crystal, symmetry, case, method, result, experiment
Al2CS (11-20), R3m, film 3.5 angstroms in thickness, DFT-PBE, ionization energy 4.9 eV, -
Al, Fm-3m, "(110) surface, 12.8 Å film", DFT-PBE, work function 4.1 eV, "work function = 4.28 eV (fcc, (110) face)"